Calculated properties

## LiO5V2 [Pmn21, no. 31]
r2SCAN+U shifted to the HSE06 gap results
na(589 nm): 2.11
refractive index along the b axis at 589 nm: 2.20
real part of the refractive index for E ∥ c at 589 nm: 2.70

## Mn2O8Ra3 [R-3m, no. 166]
r2SCAN+U results
conduction-band effective mass: 3.20 m₀